First-principles data

- clean Ru(0001) vs. a-Si3N4 bearing 4.3 NH2/nm² and 4.3 NH/nm², initial uptake of bis(2,4-dimethylpentadienyl)ruthenium after the inhibitor acetic acid (100 Pa; a full layer wherever it stays), precursor at 10 Pa: transition-state theory on optB88-vdW//r2SCAN+rVV10 (no better than guessing on published processes) (remark: r2SCAN+rVV10 missed its lab check on sticking probabilities; first steps on ideal surfaces, not a film's selectivity; one patch of a glass that a learned potential made; the slab has a lower form; this approach missed its lab check on selectivity; uptake on Ru(0001) is rough; uptake on Si3N4 is rough) log10 of the uptake rate on Ru(0001) over that on Si3N4 (150 °C) -16.8, log10 of the uptake rate on Ru(0001) over that on Si3N4 (250 °C) -13.7, log10 of the uptake rate on Ru(0001) over that on Si3N4 (350 °C) -11.6